Calculated properties

Within MVS, a (010) thin film of Al4CoTi (around 10 Å in thickness, indices relative to the ordered structure's axes) is found to have a N(E) within ~0.2 eV of E_F of 0.606 states/eV per atom.
Within HSE06, the (100) surface of SnPt2Y2 [P4/mbm] (d_slab = 7.6 Å) is found to have a N(E) within ~0.2 eV of E_F of 0.468 states/eV per atom.